Simulation summary

| crystal | space group | case | theory | result |
|---|---|---|---|---|
| Si2CGe | P3m1 | +2% biaxial strain in the (10-10) plane, other dimensions held | DFT (LDA) | density of states within about 0.2 eV of the Fermi level 0.245 states/eV per atom; energy relative to the unstrained cell 10.72 meV/atom; mean in-plane stress, positive in tension 5.679 GPa |
| intermetallic WIr | P4/mmm | - | LAK | density of states within about 0.2 eV of the Fermi level 0.389 states/eV per atom; mean Fermi velocity 8.351 10⁵ m/s |